Computed values

- ordered InSb₀.₅P₀.₅ (No. 8): r²SCANh (remark: doubtful: it includes the strain energy of another functional's geometry) energy relative to the composition-weighted average of InSb and InP in their P63mc forms 57.09 meV/atom